Calculated properties

We ran scalar-relativistic CCSD(T) on an isolated pair of neutral Ar and Ti atoms (lowest electronic state found, classical scattering by the repulsive part of the potential, by centre-of-mass energy) (remark: not checked against measurements) and found that its momentum-transfer cross section (at 100 eV) is 3.48 Å² and its momentum-transfer cross section (at 300 eV) is 1.97 Å².
We ran HSE06 on r2SCAN geometries on a Ga atom (bonded to 4 O; 2.89 Å from the defect) at an O vacancy (charge +2; the missing O was bonded to 1 In, 1 Ga and 2 Zn; nearest metals Zn at 2.3 Å, In at 2.7 Å, Zn at 2.7 Å, Ga at 2.9 Å and Ga at 3.3 Å) in amorphous mixed oxide of indium, gallium and zinc in the atomic proportions 3:1:2 (remark: such values missed their lab check; a learned potential made the glass) and found that its quadrupole coupling C_Q of ⁷¹Ga is 19.8 MHz.